Computed values

With r²SCAN, we obtain for B2 ruthenium aluminide (space group Pm-3m, #221) a density of states N(E) averaged over approximately EF ± 0.2 eV of 0.750 states/eV per atom and an average band velocity magnitude at EF of 5.863 10⁵ m/s.
Calculations on AgY2ScC (space group P4/mmm) (on the lattice of MgY2ScC) with HSE06 yield a density of states N(E) averaged over approximately EF ± 0.2 eV of 0.894 states/eV per atom.
Calculations on HfNb (space group Cmmm, #65) with N12-SX yield a density of states N(E) averaged over approximately EF ± 0.2 eV of 1.181 states/eV per atom and an average band velocity magnitude at EF of 5.284 10⁵ m/s.
With LDA, we obtain for CsCl-type iron monosilicide (remark: doubtful: the average over energy may be far from the value at the Fermi level itself, and can even change the other way) a density of states N(E) averaged over approximately EF ± 0.2 eV of 0.370 states/eV per atom.